Calculations on B2 FeCo with DFT (PBEsol) (remark: without LO-TO splitting) yield a maximum zone-center phonon frequency (no LO-TO splitting) of 258 1/cm.

Calculations on tetragonal Sr3HfTi2O9 in P4/mmm, No. 123 with MACE-MPA-0 (machine-learned potential) (remark: without LO-TO splitting) yield a maximum zone-center phonon frequency (no LO-TO splitting) of 804 1/cm.